amorphous SiO2 with 4.1 OH per nm², reaction O-H* + Hf(MeCp)2Me(OMe) → O-Hf(MeCp)2Me* + MeOH (Hf(MeCp)2Me(OMe) = methoxo(methyl)bis(methylcyclopentadienyl)hafnium) at a full inhibitor layer of (dimethylamino)trimethylsilane (bound by SiMe3(NMe2) + H* → SiC3H9* + C2H7N; 2.8 per nm²), 1.45 nm² cell by HSE06-D3(BJ)//r2SCAN+rVV10 (remark: not checked against measurements; a spectator ligand has slipped on or left its metal; one patch of a glass that a learned potential made; the slab has a lower form) → reaction energy (from the separated reactants to the adsorbed products) 2.25 eV